DFT results

formula	symmetry	case	theory	remark	result
Si	Fd-3m, #227	cleavage along the (210) plane, cut between atomic planes 0.61 Å apart	DFT (r2SCAN)	on a k-mesh that may miss the band edges	theoretical E<sub>g</sub> with the two halves rigidly pulled apart by 1.4 Å 0.00 eV; theoretical E<sub>g</sub> with the two halves rigidly pulled apart by 1.9 Å 0.00 eV; theoretical E<sub>g</sub> with the two halves rigidly pulled apart by 2.6 Å 0.25 eV; theoretical E<sub>g</sub> with the two halves rigidly pulled apart by 3.6 Å 0.00 eV
Ge	Fd-3m, #227	(111) cleavage through a layer of interstitial H, 3.58 H per nm² or 1 per 2 primitive cells of the plane, neutral cell, cut between atomic planes 2.46 Å apart	DFT (r2SCAN)	on a k-mesh that may miss the band edges	theoretical E<sub>g</sub> with the two halves rigidly pulled apart by 0.25 Å 0.00 eV; theoretical E<sub>g</sub> with the two halves rigidly pulled apart by 0.45 Å 0.00 eV; theoretical E<sub>g</sub> with the two halves rigidly pulled apart by 0.65 Å 0.00 eV; theoretical E<sub>g</sub> with the two halves rigidly pulled apart by 0.9 Å 0.00 eV; theoretical E<sub>g</sub> with the two halves rigidly pulled apart by 1.4 Å 0.00 eV; theoretical E<sub>g</sub> with the two halves rigidly pulled apart by 2.2 Å 0.00 eV
MgO	Fm-3m, #225	cleavage along the (211) plane, cut between atomic planes 0.86 Å apart, with Mg and O outermost on both sides	DFT (r2SCAN)	on a k-mesh that may miss the band edges	theoretical E<sub>g</sub> with the two halves rigidly pulled apart by 1.05 Å 2.30 eV; theoretical E<sub>g</sub> with the two halves rigidly pulled apart by 1.4 Å 1.24 eV; theoretical E<sub>g</sub> with the two halves rigidly pulled apart by 1.9 Å 0.20 eV; theoretical E<sub>g</sub> with the two halves rigidly pulled apart by 2.6 Å 0.11 eV; theoretical E<sub>g</sub> with the two halves rigidly pulled apart by 3.6 Å 0.22 eV
C	Fd-3m	in uniaxial strain normal to (110), lateral lattice held	DFT (r2SCAN)	on a k-mesh that may miss the band edges	theoretical energy gap E<sub>g</sub> at tensile strain ε = 15% 1.43 eV; theoretical energy gap E<sub>g</sub> at tensile strain ε = 18% 0.94 eV
GaAs	F-43m, #216	in shear on (001) along [100], other stresses relaxed	DFT (r2SCAN)	on a k-mesh that may miss the band edges	theoretical E<sub>gap</sub> (shear strain = 33.2%) 0.00 eV; theoretical E<sub>gap</sub> (shear strain = 35%) 0.00 eV